Calculated properties

compound, system, theory, remark, result
entrance-channel complex of the protolysis PtF6(g) + (CH3)2NNH2(g) → Pt(CH3N(CH3)NH)F5(g) + HF(g), triplet, PBE0-D3(BJ)//ωB97X-D3(BJ), not checked against measurements; strong spin-orbit coupling is left out, "enthalpy minus the summed enthalpies of the isolated reactants, all at 298 K -342.4 kJ mol⁻¹"
polar orthorhombic (Pca21) Hf0.5Zr0.5O2 with Ba on 6.25% of the cation sites and compensating vacancies on 3.12% of the O sites, "clamped to the polar phase's (111) plane at +2% biaxial strain, in its own lowest orientation, one quasi-random Hf15Zr15Ba2O62 cell", r2SCAN+rVV10, not checked against measurements; the polar phase is strongly distorted; the best-oriented polar phase is strongly distorted, energy above the polar Pca2_1 film 0.0 meV per formula unit
rhombohedral (R3m) InGaZnO4 in which 6.25% of the In is replaced by Nb ([Nb] = 7.7×10²⁰ cm⁻³), "crystal with Ga and Zn in separate layers, periodic array of neutral dopants, at the undoped r2SCAN lattice, site symmetry 3m, no spin-orbit coupling", DFT (r2SCAN), "not checked against measurements; another form is close in energy, and other methods may prefer it; its carriers are neither clearly free nor bound", "mean energy of the lowest Nb d resonance in the majority spin channel of the conduction band relative to the VBM 2.35 eV; lower edge of the lowest majority-spin Nb d band in the conduction band relative to the VBM 2.25 eV; top of the lowest spin-majority Nb d-derived band in the CB, measured from the VBM 2.43 eV; occupancy of the lowest majority-spin Nb d resonance in the conduction band 100 %; share on Nb of the lowest majority-spin Nb d level in the conduction band 65 %"
bare monoclinic HfO2(001), "C atom (in C3H9Si; bonded to 3 H and Si; C-Si 1.86 Å; one of 2 alike) of reacted SiHMe3 (split into C3H9Si (on Hf and O) and H (on Hf)), coverage 0.95 per nm²", r2SCAN on r2SCAN+rVV10 geometries, "the surface is metastable, as it has a lower form; other products may be lower", "ground-state Bader charge of C -0.69 e; Q_Bader of C (final state, incl. core-hole charge) -1.40 e; Bader electrons gained by the adsorbate upon core-hole creation (overestimates the charge transfer) 0.11"
amorphous gallium-zinc oxide (1:2 Ga:Zn), "O atom (bonded to 1 Ga and 3 Zn; 3.43 Å from the defect) at an O vacancy with one H 2.4 Å away (charge -1; as H on metal; the missing O was bonded to 1 Ga and 3 Zn; the metals nearest to the vacant site are Zn at 1.6 Å, Ga at 1.8 Å, Zn at 2.0 Å, Zn at 2.5 Å and Zn at 3.5 Å)", HSE06 on r2SCAN geometries, "such values missed their lab check; a learned potential made the glass; metals trap two of the electrons, and in HSE06 such forms are almost never as stable as charge +1", oxygen-17 quadrupolar coupling C_Q -3.43 MHz
a-InGaZnO4 at a low density of 5.53 g/cm³, "O atom (bonded to 2 In and 2 Ga; 2.81 Å from the defect) at an O vacancy holding two H (charge 0; as two H on metals; the missing O was bonded to 3 In and 1 Ga; nearest metals Ga at 1.9 Å, In at 2.3 Å, In at 2.4 Å, In at 2.8 Å and Zn at 3.3 Å)", DFT (r2SCAN), not checked against measurements; a learned potential made the glass; includes a lasting rearrangement of the glass; with the core hole its sign may differ, initial-state oxygen 1s core-electron binding energy minus its mean value in the film without defects 0.44 eV; initial-state O 1s core-level shift (CLS) from the same atom's binding energy in the pristine structure 0.08 eV
H3PO4-assisted hydrolysis of the Ge–Si bond in the SiGe cluster model GeH(SiH3)(OH)-SiH3 in aqueous solution, "3 further explicit waters, etchant at 1 mol/L, an alternative to the lowest path found, dissociative path", ωB97M-V/SMD//B3LYP-D4, this method missed its lab check; ωB97M-V's barriers for Ge and SiGe are far above those from measured etch rates, largest free energy barrier at 25 °C measured from the reactants or any preceding minimum 192.8 kJ mol⁻¹
polar orthorhombic (Pca21) HfO2 with Al on 3.12% of the cation sites and P on 3.12% of the cation sites, "stress-free, one quasi-random Hf30AlPO64 cell, uniform polarization reversal with the polar and spacer layers swapping roles", DFT (r2SCAN), the same calculation in r2SCAN+rVV10 missed its lab check; a more distorted form of the stress-free polar phase is lower; another path to the same state is lower; real films switch at far lower fields, "intrinsic switching field from the maximum slope of the energy path, forward 13.8 MV/cm; ideal coercive field from the steepest point of the switching energy profile, backward 19.2 MV/cm"
gaseous LaEt2(NH2), name: amidodiethyllanthanum, G0W0@ωB97X-D3(BJ)//ωB97X-D3(BJ), not checked against measurements, "IE of occupied level 7, numbered from the top with degenerate levels merged 14.3 eV; IE of occupied level 8, numbered from the top with degenerate levels merged 14.8 eV; IE of occupied level 9, numbered from the top with degenerate levels merged 15.0 eV; IE of occupied level 10, numbered from the top with degenerate levels merged 19.3 eV; IE of occupied level 11, numbered from the top with degenerate levels merged 23.0 eV; IE of occupied level 12, numbered from the top with degenerate levels merged 23.1 eV"
"ZrO2(-111) (monoclinic, clean surface)", "C atom (bonded to 2 H, O and C; one of 4 alike) of intact adsorbed Si(OEt)4, coverage 0.75 per nm²", r2SCAN ΔSCF on r2SCAN+rVV10 geometries, "its lab check passed, but had no case like this", binding energy E_b of the carbon 1s level with respect to the vacuum level of the surface without adsorbates (calibrated to one measured line) 291.67 eV
corundum (aluminium oxide), "(Y_{Al} + Hf_{Al}) complex, charge 0, spin 1/2, about C3 symmetry, nucleus: O with 3 Al at 1.81 to 1.96 Å and 1 Y at 2.09 Å, 4.05 Å from the atom with the most spin, mean of 3 alike", hybrid DFT (HSE06), -, ¹⁷O A-tensor eigenvalue of smallest magnitude -0.70 MHz; intermediate-magnitude principal value of the ¹⁷O hyperfine tensor -0.78 MHz; ¹⁷O A-tensor eigenvalue of largest magnitude -3.22 MHz; core contribution to the ¹⁷O Fermi contact term 0.35 MHz
clean Si(001)-(2×1) surface, "band of the wag of GeH2 bonded to Ge (mixed with the rock of GeH2 bonded to Ge; the lower in wavenumber of 2 such; one mode per cell) at the reacting site after the step Ge2H6(g) → Ge2H5* + H* (at the two atoms of one dimer (bare Si and bare Ge)), 2.4 nm² cell", r2SCAN+rVV10, the product may have lower forms, participation of the named motion in the band 45 %
H-covered Ge(110), "reaction GeCl4(g) + H* → GeCl3* + HCl(g) (exchange with a surface group; the two bonds swap partners) at a surface Ge atom, 1.36 nm² cell", rev-vdW-DF2//r2SCAN+rVV10, not checked against measurements, "activation energy from the adsorbed state 1.87 eV; TS energy vs. separated reactants 1.58 eV; activation energy of the reverse reaction starting from the adsorbed products 2.11 eV; ΔE‡_overall, largest rise from any state to a subsequent one, desorption step included 1.87 eV"
Si/Ti-terminated TiSi(210) with one Si atom 5.0 Å below the surface replaced by Rh, axes b < c < a, BEEF-vdW on rescaled rev-vdW-DF2 geometries, the same calculation in rev-vdW-DF2 missed its lab check on pure metals, "substitutional formation energy E_form (Rh supplied by solid rhodium, Si removed to solid silicon) 1.04 eV"
AlH(CH3)2 adsorbate on the CoAl(110) slab with mixed Al–Co termination and a pre-existing adlayer of 3.3 CH2CHCH2 units per nm², 0.91 nm² cell, r2SCAN+rVV10//rev-vdW-DF2, the same calculation in rev-vdW-DF2 missed its lab check on clean surfaces; the slab's lower magnetic state isn't used, energy of adsorption (negative = exothermic) -2.82 eV
oxygen vacancy near the Al2O3/Si(001) interface, "6.7 Å into the amorphous Al2O3 from interface 1, the upper (001) face of Si against Al2O3, total charge +1, reaction: H in the O vacancy → the vacancy + H on a nearby anion", HSE06 + transition-state theory with a kT/h prefactor, one path at one site in one model; not checked against measurements, "decadic logarithm of the forward rate constant in 1/s, corrected for zero-point energy, at 125 °C -15.2; decadic logarithm of the forward rate constant in 1/s, corrected for zero-point energy, at 400 °C -3.5; log10 of the backward rate constant in s⁻¹, including ZPE correction, at 125 °C 10.3; log10 of the backward rate constant in s⁻¹, including ZPE correction, at 400 °C 11.6"
Rh in place of one Si atom 1.9 Å below the Si-terminated NbSi2(10-12) surface, -, rev-vdW-DF2, this method missed its lab check on pure metals, "substitutional formation energy E_form (Rh supplied by solid rhodium, Si removed to solid silicon) 0.88 eV; solute segregation energy (zero at the corresponding site 4.1 Å deep, negative where this site is more stable) -0.49 eV"
gas-phase ligand exchange Ir(acac)3 + AlH3 → IrH(acac)2 + AlH2(acac), acac: acetylacetonate, PW6B95-D3(BJ)//ωB97X-D3(BJ), "not checked against measurements; part of the path wasn't followed, so the barrier may be higher; a far lower saddle may exist", "ΔH‡ (298 K, singlet path, vs. separated reactants) -56.8 kJ mol⁻¹"
gas-phase dissociation SbCl2(NHtBu) → SbCl2 + NHtBu, -, B2GP-PLYP-D3(BJ)//ωB97X-D3(BJ), not checked against measurements, BDE(0 K) 2.74 eV
Mn diffusion in fcc Ir (bulk), -, RPBE, the same calculation in r2SCAN missed its lab check, migration energy of the Mn–vacancy pair on Ir sites 2.42 eV
"P42/nmc-phase Hf0.5Zr0.5O2 with 6.25% Gd and 3.12% Ge cation substitution, compensated by vacancies on 1.56% of the O sites", "stress-free, one quasi-random Zr15Hf14Gd2GeO63 cell", r2SCAN+rVV10, -, calculated density 8.164 g/cm3; effective IR-active phonon frequency 234 cm⁻¹
amorphous indium-gallium oxide (2:1 In:Ga), "O vacancy holding one H (charge 0; as H on metal; the missing O was bonded to 2 In and 2 Ga; nearest metals Ga at 1.9 Å, Ga at 2.1 Å, In at 2.2 Å, In at 2.6 Å and Ga at 3.4 Å)", LAK on r2SCAN geometries, not checked against measurements; a learned potential made the glass; the structure isn't a minimum in HSE06; it may ionize in a larger cell; this form is never the stable one in HSE06, "RMS field spread σ_B of the whole In, Ga and H EPR hyperfine pattern about its center of gravity 505.4 mT; standard deviation σ of the entire In, Ga and H hyperfine pattern in ESR after removing the nucleus with the largest contribution 29.9 mT; fractional spin participation ratio in a supercell of approximately 180 atoms 0.037"
"(Ca, Si)-codoped Al0.75Sc0.25N in the rocksalt structure (4.17% and 4.17% of cation sites, respectively)", "stress-free, one quasi-random Al32Sc12Si2Ca2N48 cell", HSE06 on r2SCAN+rVV10 geometries, the same calculation in r2SCAN+rVV10 missed its lab check, energy relative to the wurtzite phase 208.9 meV per formula unit
diamond-structure Ge (Fd-3m) in which V replaces 0.781% of the atoms (N_V = 3.4×10²⁰ cm⁻³), "periodic array of neutral dopants, at the undoped r2SCAN lattice, no spin-orbit coupling, conduction band edge taken at L", TASK on r2SCAN geometries, not checked against measurements, "energy separation of the Γ valley from the lowest conduction band minimum in the undoped crystal -0.077 eV; doping-induced shift of the Γ valley relative to the conduction band edge 0.007 eV; energy of the Δ valley (0.81 of the way from Γ to X) above the conduction band minimum in the undoped host 0.439 eV; energy shift upon doping of the conduction valley at 0.81 of the Γ–X distance, measured from the band edge -0.001 eV"